## K2Cd2O3 [P21/c]
GW (G₀W₀@r2SCAN) results
calculated smallest valence-to-conduction band separation at the same k-point: 2.29 eV